1. Ba2PdAg in P4/mmm: r2SCAN barium electric field gradient (Vzz) -0.07 ×10²¹ V/m², asymmetry parameter of the electric field gradient at Ba 0.00, Ba quadrupolar coupling constant CQ (absolute value) 0.383 MHz, highest Ba NQR frequency 0.191 MHz, palladium electric field gradient (Vzz) -0.31 ×10²¹ V/m², asymmetry parameter of the electric field gradient at Pd 0.00
2. La4FeIn in Immm: r2SCAN iron electric field gradient (Vzz) -2.05 ×10²¹ V/m², asymmetry parameter of the electric field gradient at Fe 0.91, indium electric field gradient (Vzz) -3.01 ×10²¹ V/m², asymmetry parameter of the electric field gradient at In 0.09, In quadrupolar coupling constant CQ (absolute value) 56.2 MHz, highest In NQR frequency 9.35 MHz
3. Fr2KH3 in Immm: r²SCAN+rVV10 francium electric field gradient (Vzz) 10.4 ×10²¹ V/m², asymmetry parameter of the electric field gradient at Fr 0.35, potassium electric field gradient (Vzz) -1.75 ×10²¹ V/m², asymmetry parameter of the electric field gradient at K 0.87, K quadrupolar coupling constant CQ (absolute value) 2.55 MHz, highest K NQR frequency 1.43 MHz
4. La2USe5 in Pnma: r²SCAN+rVV10 lanthanum electric field gradient (Vzz) 6.80 ×10²¹ V/m², asymmetry parameter of the electric field gradient at La 0.24, La quadrupolar coupling constant CQ (absolute value) 33.9 MHz, highest La NQR frequency 7.21 MHz
5. Ta2CSe2 in R-3m: r²SCAN+rVV10 tantalum electric field gradient (Vzz) -7.59 ×10²¹ V/m², asymmetry parameter of the electric field gradient at Ta 0.00, Ta quadrupolar coupling constant CQ (absolute value) 582 MHz, highest Ta NQR frequency 125 MHz, carbon electric field gradient (Vzz) 0.05 ×10²¹ V/m², asymmetry parameter of the electric field gradient at C 0.00
6. Ba2AgAu3Al4 in P-4m2: r2SCAN barium electric field gradient (Vzz) 3.20 ×10²¹ V/m², asymmetry parameter of the electric field gradient at Ba 0.31, Ba quadrupolar coupling constant CQ (absolute value) 18.3 MHz, highest Ba NQR frequency 9.28 MHz, silver electric field gradient (Vzz) 5.72 ×10²¹ V/m², asymmetry parameter of the electric field gradient at Ag 0.00
7. Li4BiNiO6 in C2: r²SCAN+U bismuth electric field gradient (Vzz) -14.5 ×10²¹ V/m², asymmetry parameter of the electric field gradient at Bi 0.47, Bi quadrupolar coupling constant CQ (absolute value) 148 MHz, highest Bi NQR frequency 24.3 MHz, nickel electric field gradient (Vzz) 8.07 ×10²¹ V/m², asymmetry parameter of the electric field gradient at Ni 0.06
8. C12H10BrNO in P-1: r²SCAN+rVV10 oxygen electric field gradient (Vzz) -18.3 ×10²¹ V/m², asymmetry parameter of the electric field gradient at O 0.25, O quadrupolar coupling constant CQ (absolute value) 11.3 MHz, highest O NQR frequency 3.36 MHz, nitrogen electric field gradient (Vzz) -7.67 ×10²¹ V/m², asymmetry parameter of the electric field gradient at N 0.16
9. In5Sn2Bi5 in C2/m: r²SCAN+rVV10 tin electric field gradient (Vzz) -4.59 ×10²¹ V/m², asymmetry parameter of the electric field gradient at Sn 0.57
10. Y3PdGe3 in C2/m: r2SCAN palladium electric field gradient (Vzz) 5.59 ×10²¹ V/m², asymmetry parameter of the electric field gradient at Pd 0.08, Pd quadrupolar coupling constant CQ (absolute value) 89.2 MHz, highest Pd NQR frequency 26.7 MHz
11. LaFe5P3 in Cmcm: r2SCAN lanthanum electric field gradient (Vzz) -2.68 ×10²¹ V/m², asymmetry parameter of the electric field gradient at La 0.15, La quadrupolar coupling constant CQ (absolute value) 13.4 MHz, highest La NQR frequency 2.86 MHz
12. Ba3Ag2In3 in Cmcm: r2SCAN silver electric field gradient (Vzz) 8.61 ×10²¹ V/m², asymmetry parameter of the electric field gradient at Ag 0.05
13. Zr5RuRh4 in P4/mmm: r2SCAN ruthenium electric field gradient (Vzz) 1.72 ×10²¹ V/m², asymmetry parameter of the electric field gradient at Ru 0.00, Ru quadrupolar coupling constant CQ (absolute value) 19.1 MHz, highest Ru NQR frequency 5.73 MHz
14. Ba2Pd3AuSn4 in P-4m2: r2SCAN barium electric field gradient (Vzz) 1.85 ×10²¹ V/m², asymmetry parameter of the electric field gradient at Ba 0.04, Ba quadrupolar coupling constant CQ (absolute value) 10.5 MHz, highest Ba NQR frequency 5.28 MHz
15. C13H8N2O5 in Fdd2: r²SCAN+rVV10 nitrogen electric field gradient (Vzz) -2.52 ×10²¹ V/m², asymmetry parameter of the electric field gradient at N 0.02, N quadrupolar coupling constant CQ (absolute value) 1.24 MHz, highest N NQR frequency 0.940 MHz
16. ZrGaAl in Pnma: r2SCAN zirconium electric field gradient (Vzz) -3.33 ×10²¹ V/m², asymmetry parameter of the electric field gradient at Zr 0.51, Zr quadrupolar coupling constant CQ (absolute value) 14.2 MHz, highest Zr NQR frequency 4.06 MHz, gallium electric field gradient (Vzz) 6.37 ×10²¹ V/m², asymmetry parameter of the electric field gradient at Ga 0.08